1. low-density amorphous InGaZnO4 (5.53 g/cm³), Zn atom (bonded to 4 O; 3.50 Å from the defect) at an O vacancy (charge +2; the missing O was bonded to 3 Ga and 1 Zn; nearest metals Ga at 2.1 Å, Zn at 2.3 Å, Ga at 2.4 Å, Ga at 2.4 Å and Ga at 3.1 Å): LAK on r2SCAN geometries (remark: such values missed their lab check; a learned potential made the glass) quadrupole coupling C_Q of ⁶⁷Zn 20.6 MHz